DFT (PBEsol) run on Ti-Cr-Ru compound Ti3CrRu4 (P4/mmm) finished: lattice constant a = 3.030 Å, lattice constant c = 12.03 Å